[r²SCAN+rVV10] OH-terminated amorphous SiO₂ (4.1 OH nm⁻²), band of the bend of OH bonded to Si (mixed with the motion of the slab's own bonds; the higher in wavenumber of 2 such; one mode per cell) at the reacting site before the step O-H* + SiMe3Cl → O-SiMe2Cl* + CH4, A_cell = 1.5 nm² (remark: such values missed their lab check in r2SCAN+rVV10; one small patch, and a learned potential made the glass; less sure, as it couples to atoms that were held): wave number (harmonic) = 868 cm-1